DFT results

Compound & Space group & Case & Method & Work function [eV] \\
\hline
ZnCuOS(11-20) surface & No. 156 & d$_{slab}$ = 6.6 Å & DFT (PBEsol) & 5.64 \\
Pd$_{2}$Sc$_{2}$Ge$_{3}$(010) surface & No. 63 & d$_{slab}$ = 8.8 Å & DFT (PBEsol) & 4.49 \\
CuSc$_{3}$Mg$_{3}$Ge$_{2}$(10-10) surface & No. 189 & d$_{slab}$ = 18.1 Å & vdW-DF3-opt2 & 3.49 \\
Mo2CoNi2Si4 & P-3m1 & (10-10) surface, 9.8 Å film & HSEsol & 4.67 \\